Calculated properties

compound & symmetry & case & theory & ionization energy [eV] \\
\hline
(001) monoclinic AgAsO2 surface & C2 & 18.9 Å film & r²SCAN & 5.25 \\
(11-20) rhombohedral AgInTe2 surface & R3m & 9.2 Å film & PBE+D3(BJ) & 4.93 \\
(11-20) rhombohedral InScZnO4 surface & R3m & 8.5 Å film & PBE0 & 6.71 \\
(001) monoclinic HfO2 surface & - & 10.3 Å film & TPSS & 7.07 \\